First-principles data

When Al2Ga3As4Sb (R3m) (+1.6% biaxial strain in the (0001) plane) is calculated with DFT-LDA, the V/N is 23.9 Å^3/atom. When SnPbTe2 (R-3m) is calculated with GGA-PBE, the V/N is 34.0 Å^3/atom. When GaInN2 (P3m1) (-1% biaxial strain in the (10-10) plane) is calculated with DFT-LDA, the V/N is 13.0 Å^3/atom. We ran GGA-PBE on TaVSe5 (C2/m) and found that its V/N is 32.4 Å^3/atom. We ran DFT-LDA on Al2GaScO6 (R3) (+3.6% biaxial strain in the (10-10) plane) and found that its V/N is 9.8 Å^3/atom. We ran PET-OMAD-S (machine-learned potential) on ZrMo5N6 (C2/m) and found that its V/N is 10.1 Å^3/atom. We ran GGA-PBE on Al5P3As2 (R3m) and found that its V/N is 21.9 Å^3/atom. We ran DFT-LDA on MgGaAlO4 (R3m) and found that its V/N is 10.2 Å^3/atom.